compound, symmetry, case, theory, remark, result
"intermediate in the aqueous cleavage of the Si-O bond of Si(OH)-O at a corner of the cube Si8O12, whose other corners bear H (a cluster model of SiO2) by HF", -, "3 further explicit waters, etchant at 1 mol/L, associative path; at this point: adduct", ωB97M-V/SMD//B3LYP-D4, -, Si-O Wiberg bond order (bond to the leaving group) 0.55; Si-F WBO (newly formed bond) 0.49
"C54-type TiSi2(001), clean and reconstructed, after S adsorption at 7.7 nm⁻²", -, "reaction H2S(g) → S(surface) + H2(g), 1.57 nm² surface cell", RPBE//r2SCAN+rVV10, "not checked against measurements; a rebuilt layer, which a real surface needn't reach", mean reaction energy between zero coverage and this coverage -1.22 eV
α-cristobalite SiO2(101) with 4.9 single silanols per nm², -, "reaction O-H* + AlH3(NMe3) → O-AlH2(NMe3)* + H2 (first ligand exchange), 1.63 nm² cell", transition-state theory on RPBE//r2SCAN+rVV10, r2SCAN+rVV10 missed its lab check on barriers; this method's largest rise lies between other states, log10 of the reaction rate per free site (s⁻¹) from the gas phase at 1 Torr and 100 °C -7.5; log10 of the reaction rate per free site (s⁻¹) from the gas phase at 1 Torr and 200 °C -5.9; log10 of the reaction rate per free site (s⁻¹) from the gas phase at 1 Torr and 300 °C -4.8; log10 of the reaction rate per free site (s⁻¹) from the gas phase at 1 Torr and 400 °C -4.1
"hydroxylated m-HfO2(-111) surface with terminal OH, bridging OH and H2O coverages of 2.3, 2.3 and 2.3 nm⁻²", -, "surface Hf atom (bonded to 6 O, and to N of the adsorbate; 1.9 Å below the adsorbate-free surface's top heavy atom) beside intact adsorbed Hf(NEtMe)4, at a coverage of 0.76/nm²", HSE06 ΔSCF on r2SCAN+rVV10 geometries, "its lab check passed, but had no case like this; its calibration, in a metal, may not carry over; at best metastable, as a reacted form is lower; a bond of the surface opens; less sure for a transition metal in a compound", BE(Hf 4f7/2) relative to E_vac of the surface prior to adsorption (single-line experimental calibration) 20.98 eV
indium gallium zinc oxide, P2/m, "vacancy-Zn pair (Vac_Ga–Zn_Ga), ordered cations, spin moment of 4 μB in the +2 charge state and 3 μB in the +1 charge state", DD-r2SCAN, the same atoms are lower as another defect; such values missed their lab check, "vertical emission energy for recombination of a conduction band electron with the defect in charge state +2 2.01 eV; E_opt (vertical), hole photoionization to the valence band from charge +2 2.07 eV"
In-Ga-O in the amorphous phase (In:Ga at. ratio 2:1), -, "O atom (bonded to 1 In and 2 Ga; 2.88 Å from the defect) at an O vacancy holding one H (charge +1; as H on metal; the missing O was bonded to 2 In and 2 Ga; nearest metals Ga at 1.8 Å, In at 2.2 Å, Ga at 2.3 Å, In at 2.4 Å and Ga at 3.4 Å)", HSE06 on r2SCAN geometries, "such values missed their lab check; a learned potential made the glass; the structure isn't a minimum in HSE06; the sign means little, as η is near 1", ¹⁷O quadrupole coupling constant (C_Q) 5.35 MHz
a Si vacancy near the interface of SiO2 on 4H-SiC(1-100), -, "1.0 Å into the 4H-SiC from interface 1, at a site bonded to 3 C + 1 O", DFT (r2SCAN), one site in one model; the defect moves or rebonds away from this site; includes a wider rearrangement of the stack; the same calculation in HSE06 missed its lab check, "ε(+2/+1) − E_VBM, 4H-SiC 0.66 eV; ε(+1/0) − E_VBM, 4H-SiC 1.15 eV; ε(0/-1) − E_VBM, 4H-SiC 1.81 eV"
wurtzite aluminium nitride, -, "native N interstitial (N_i), net magnetization 0 μB (q = +3), 1 μB (q = +2)", DD-r2SCAN, -, (+2/+3) charge transition level above the VBM 0.47 eV; (+2/+3) charge transition level below the CBM 6.18 eV
elemental ruthenium, P63/mmc, "substitutional Ti-S pair (both on Ru sites), separated by 2.62 Å in a supercell with 96 lattice sites, nominal site-to-site distance 2.65 Å, 1 host atom adjacent to both", DFT (r2SCAN), -, relaxation volume change ΔV_rel on pairing 0.1 Å³; largest displacement among the host lattice atoms 0.07 Å; partial charge on titanium from Bader analysis 1.43 e; nearest Ti–Ru separation 2.66 Å; off-centre shift of titanium relative to its lattice site 0.05 Å; partial charge on sulfur from Bader analysis -0.61 e
In-Ga-O in the amorphous phase (In:Ga at. ratio 1:2), -, "Ga atom (bonded to 6 O; to 5 O without the defect; 2.91 Å from the defect) at interstitial H (charge -1; as a hydroxyl; nearest metals In at 2.5 Å, In at 2.5 Å, In at 2.5 Å, Ga at 2.9 Å and Ga at 3.1 Å)", HSE06 on r2SCAN geometries, "such values missed their lab check; a learned potential made the glass; metals trap two of the electrons, and in HSE06 such forms are almost never as stable as charge +1; includes a lasting rearrangement of the glass; the sign means little, as η is near 1", NQCC C_Q for Ga-71 -12.8 MHz
Si3N4 on the polar faces of Al0.25Ga0.75N, -, N atom (bonded to 2 Si at 1.68 to 1.71 Å and 1 Ga at 1.91 Å; 2.7 Å from the defect's centre; 1.1 Å into the amorphous Si3N4 from the interface at the metal face (0001) of Al0.25Ga0.75N) at an N dangling bond (backed by two Si and one Al) (charge -1; 1.1 Å into the amorphous Si3N4 from the interface at the metal face (0001) of Al0.25Ga0.75N) in a stack, PBEsol ΔSCF on HSE06 geometries, atoms' shifts narrowly missed their lab check; one small model of the interface, "ΔBE (N 1s, same atom, with defect minus without) -0.71 eV; contribution of initial-state effects to the nitrogen 1s XPS shift compared with the same atom without the defect -0.70 eV; final-state component of the N 1s CLS vs. the same atom in the defect-free cell -0.01 eV"
the reaction CH3CH2CH2* → CH3CH2CH* + H* on Ir(100), -, -, r2SCAN+rVV10//rev-vdW-DF2, not checked against measurements, ΔrE for separately adsorbed species -0.61 eV
"bare Si0.5Ge0.5(100), with buckled dimers (p(2×2))", -, "O atom (bonded to 2 Si of the surface) of reacted O2 (split into O (on Si) and O (on Ge and Si)), coverage 0.82 per nm²", r2SCAN+rVV10, one random arrangement of the alloy; other products may be lower, O–Si bond length to the surface 1.68 Å; height relative to the topmost heavy atom of the surface before adsorption -0.1 Å
"α-Al2O3(1-102) (hydroxylated, terminal OH 4.1/nm², bridging OH 4.1/nm²)", -, "ordered monolayer of the aminosilane C12H29NSi (O-H* + R-SiMe2(NMe2) → O-SiMe2R* + HNMe2, R = octyl)", r2SCAN+rVV10 on rev-vdW-DF2 geometries, "not checked against measurements; a small difference, which magnifies errors", grafting energy per additional molecule between grafting densities of 2.05 and 2.74 nm⁻² (negative = favourable) -0.8 eV
"the aqueous conversion of [Zr(C7H5O2)(OH)3(H2O)2] (distorted octahedral, singlet, ligand bound by 1 carboxyl O) to [Zr(C7H5O2)(OH)3(H2O)3] (capped octahedral, singlet, ligand bound by 1 carboxyl O)", -, "balanced by liquid water; ligand, in any protonation state: benzoate", ωB97M-V/SMD//B3LYP-D4 with no outer waters, not checked against measurements, standard ΔG at 25 °C 29.8 kJ/mol
Ti2AlC, P63/mmc, "He trapped at a vacancy of C, He next to 3 Ti, including the vacancy's formation, He taken from He gas, removed C referred to the pure element", r2SCAN+rVV10 on rescaled r2SCAN geometries, not checked against measurements, solution energy without ZPE correction 5.66 eV; ZPE-corrected solution energy (ZPE from r2SCAN) 5.74 eV
polar Pca2₁ HfO2 with cation-site fractions of 6.25% Sr and 12.5% Nb, -, "cell relaxed to zero stress, single Hf26Nb4Sr2O64 SQS, all units switched together via the tetragonal structure", DFT-LDA, the same calculation in r2SCAN+rVV10 missed its lab check; the tetragonal structure is distorted; real films switch at far lower fields, "forward-switching intrinsic Ec, from the steepest gradient of the energy–polarization path 12.4 MV/cm; intrinsic coercive field from the maximum slope of the switching path, backward 14.1 MV/cm"
4H-carborundum, -, "P-Cl pair (P_Si–Cl_C), 4H polytype, charge +1, spin 1/2, on the hexagonal site of C and the hexagonal site of Si, about Cs symmetry, nucleus: Si with 4 C at 1.89 to 1.90 Å, 2.65 Å from the atom with the most spin", r2SCAN on HSE06 geometries, the isotropic part lacks core polarization, ²⁹Si isotropic hyperfine coupling constant 2.18 MHz; anisotropic HF interaction constant b for ²⁹Si (defined by A∥ = a + 2b) -1.32 MHz
In-Zn-O in the amorphous phase (In:Zn at. ratio 5:1), -, "Zn atom (neighbours O at 1.85, 1.91 and 1.94 Å; nearest metal Zn at 3.28 Å; 2.68 Å from the defect) at an O vacancy (charge +2; the missing O was bonded to 3 In and 1 Zn; nearest metals In at 2.2 Å, In at 2.3 Å, Zn at 2.7 Å, In at 2.7 Å and In at 3.4 Å)", LAK on r2SCAN geometries, such values missed their lab check; a learned potential made the glass, ⁶⁷Zn C_Q 56.1 MHz; EFG asymmetry parameter η 0.17
lone Ge ad-atom on Ti(0001), -, -, transition-state theory on PBEsol, "the same calculation in r2SCAN+rVV10 missed its lab check on barriers; the program warned about an electronic state; the prefactor is assumed, and may be tenfold off; only a scale, as the barrier is under 3 kT", hopping rate per path in the easiest direction at 25 °C 1.2e+12 s⁻¹; hopping rate per path in the easiest direction at 100 °C 2e+12 s⁻¹; hopping rate per path in the easiest direction at 250 °C 4.2e+12 s⁻¹; hopping rate per path in the easiest direction at 400 °C 6.7e+12 s⁻¹
gaseous InMe2(OCH2CF3), -, "name: dimethyl(2,2,2-trifluoroethoxo)indium", binary-encounter-Bethe (BEB) theory on G0W0 levels//ωB97X-D3(BJ), not checked against measurements, incident electron energy at maximum ionization cross section 91 eV
gaseous HfF(OH)2, -, name: fluorodihydroxohafnium, G0W0@ωB97X-D3(BJ)//ωB97X-D3(BJ), not checked against measurements, "binding energy of the occupied level numbered 1 from the HOMO, degenerate sets counted once 7.0 eV; binding energy of the occupied level numbered 2 from the HOMO, degenerate sets counted once 12.3 eV; binding energy of the occupied level numbered 3 from the HOMO, degenerate sets counted once 12.5 eV; binding energy of the occupied level numbered 4 from the HOMO, degenerate sets counted once 14.3 eV; binding energy of the occupied level numbered 5 from the HOMO, degenerate sets counted once 14.9 eV; binding energy of the occupied level numbered 6 from the HOMO, degenerate sets counted once 16.9 eV"
"In-Ga-Zn oxide (amorphous, 3:2:1 metal atomic ratio)", -, "Ga atom (bonded to 4 O; 3.41 Å from the defect) at interstitial H (charge +1; as a hydroxyl; nearest metals Ga at 2.4 Å, In at 2.6 Å, Ga at 2.7 Å, Ga at 2.7 Å and In at 3.2 Å)", DFT (r2SCAN), "such values missed their lab check; a learned potential made the glass; the sign means little, as η is near 1", NQCC C_Q for Ga-71 -23.1 MHz; EFG asymmetry parameter η 0.96
IrSi, Pnma, "dissolved Ni, rich limits set by the pure elements or spontaneous vacancies, ignoring other compounds", DFT (r2SCAN), not checked against measurements, "activation energy for interstitial diffusion at equilibrium under Ir-rich conditions, referenced to the most stable site 2.59 eV; activation energy for interstitial diffusion at equilibrium under Si-rich conditions, referenced to the most stable site 4.05 eV"